Simulation summary

Task: estimate the r2SCAN result for BeCdSe2 (Pna21).
Answer: crystallographic density D_x 5.217 g/cm3, mean nearest-neighbour distance 2.342 Å, unit-cell parameter a 6.787 Å, b 8.033 Å, unit cell dimension c 6.524 Å and mean Cd–neighbor distance (4 nearest neighbors) 2.649 Å

Q: What does r2SCAN give for ZrVAl2 (P4/mmm) (fixed TiVAl2 cell)?
A: The density of states within about 0.2 eV of the Fermi energy is 0.532 states/eV per atom, the ⟨v_F⟩ is 4.552 10⁵ m/s, the unscreened plasma energy averaged over polarisation directions is 5.123 eV, the basal-plane Drude plasma energy ħω_p is 5.028 eV, the intraband plasma energy for polarisation parallel to the c axis is 5.309 eV and the directionally averaged resistivity–mean free path product is 10.76 10⁻¹⁶ Ω m².